When Ir2Zn (Cm) is calculated with DFT-r2SCAN, the stiffness matrix element C46 is 19.7 GPa.
We ran DFT-r2SCAN on Sc10Ge3Bi3 (P-62m) and found that its mean Sc Bader volume is 14.3 Å³, its mean Ge Bader volume is 33.4 Å³ and its mean Bi Bader volume is 37.2 Å³.
When Mg2SiO4 (I-42d) is calculated with DFT-r2SCAN, the bulk modulus is 60 GPa. In experiments on Mg2SiO4 (orthorhombic), the bulk modulus is 128 GPa (single crystal, adiabatic, ultrasonic).
We ran DFT-r2SCAN on TlCu3S3 (Pm-3n) and found that its reflectance at 450 nm is 24 %, its reflectance at 550 nm is 17 %, its reflectance at 633 nm is 9 % and its reflectance at 650 nm is 9 %.